Computed values

formula & symmetry & system & functional & formation energy from the elements [eV atom⁻¹] & measured \\
\hline
tetragonal Cs2Se & P42/mnm & - & rev-vdW-DF2 & -0.99 & - \\
Co2As2O7 & P-31m & - & r2SCAN+U & -1.40 & - \\
monoclinic Sb2O3 & P21/c & - & r2SCAN meta-GGA & -1.39 & Sb2O3 (phase not stated): formation enthalpy = -165.4 kcal/mol, or -1.434 eV/atom (291 K) \\
tetragonal RbMn2CuAs2 & I4/mmm & - & r2SCAN+rVV10 & -0.41 & - \\
monoclinic NiB2O4 & C2/c & - & r2SCAN+rVV10 & -2.22 & - \\
cubic LuIr2Al & Fm-3m & spin-restricted & r2SCAN meta-GGA & -0.92 & - \\
MgAu2 & I4/mmm & - & r2SCAN meta-GGA & -0.47 & - \\
monoclinic PdSeS & C2/m & - & r2SCAN+rVV10 & -0.29 & - \\